formula, symmetry, system, method, remark, result
ZrVSe4, P2/m, "two-dimensional (2D) nanosheet, N = 2 layers", PBEsol+DMFT, -, largest lasting magnetic moment of any d shell in the paramagnetic regime 1.144 μ_B; highest instantaneous on-site magnetic moment of the d electrons 2.042 μ_B; quasiparticle mass renormalization 1.987
VW3N4, Pmm2, "Bi_W center (site 1 of 3), 1 out of 12", PBEsol+DMFT, -, largest lasting magnetic moment of any d shell in the paramagnetic regime 0.223 μ_B; highest instantaneous on-site magnetic moment of the d electrons 1.743 μ_B
Heusler Co2MnGa, Fm-3m, "W_Ga center, 1 out of 8", PBEsol+DMFT, -, largest lasting magnetic moment of any d shell in the paramagnetic regime 3.489 μ_B; highest instantaneous on-site magnetic moment of the d electrons 3.657 μ_B
PdZrF6, R-3, -, PBEsol+DMFT, -, largest lasting magnetic moment of any d shell in the paramagnetic regime 1.850 μ_B; highest instantaneous on-site magnetic moment of the d electrons 1.889 μ_B
KAgRuF6, P312, -, PBEsol+DMFT, -, largest lasting magnetic moment of any d shell in the paramagnetic regime 1.874 μ_B; highest instantaneous on-site magnetic moment of the d electrons 2.083 μ_B
NbRu2Zn, Immm, -, PBEsol+DMFT, -, largest lasting magnetic moment of any d shell in the paramagnetic regime 0.111 μ_B; highest instantaneous on-site magnetic moment of the d electrons 1.678 μ_B; quasiparticle mass renormalization 1.156
MnCr2TaO8, -, "(010) thin film, roughly 10 angstroms thick, using the ordered phase's crystallographic axes, outermost oxygen atoms replaced by sulfur", PBEsol+DMFT, "doubtful: the cells may differ in a second way, such as a distortion that only some of them made, so their differences needn't come from the stated change", largest lasting magnetic moment of any d shell in the paramagnetic regime 3.640 μ_B; highest instantaneous on-site magnetic moment of the d electrons 3.759 μ_B
Zr2TiCo6P6, Fmmm, -, PBEsol+DMFT, -, largest lasting magnetic moment of any d shell in the paramagnetic regime 0.270 μ_B; highest instantaneous on-site magnetic moment of the d electrons 1.645 μ_B; quasiparticle mass renormalization 1.470
VPd5As, P4/mmm, "neutral Va_As center, 28 atoms per supercell", PBEsol+DMFT, -, largest lasting magnetic moment of any d shell in the paramagnetic regime 1.883 μ_B; highest instantaneous on-site magnetic moment of the d electrons 2.507 μ_B
TaWV2S8, Pmm2, "Sb substituting for V (site 1 of 2), 1 in 4", PBEsol+DMFT, -, largest lasting magnetic moment of any d shell in the paramagnetic regime 0.896 μ_B; highest instantaneous on-site magnetic moment of the d electrons 1.945 μ_B
TaVAl6, P4/mmm, "Ge_Al center (next to 8 Al and 4 V), Ge doping level: 16.7%", PBEsol+DMFT, -, largest lasting magnetic moment of any d shell in the paramagnetic regime 0.969 μ_B; highest instantaneous on-site magnetic moment of the d electrons 2.050 μ_B
CsRhSe2, P-3m1, -, PBEsol+DMFT, -, largest lasting magnetic moment of any d shell in the paramagnetic regime 0.000 μ_B; highest instantaneous on-site magnetic moment of the d electrons 1.168 μ_B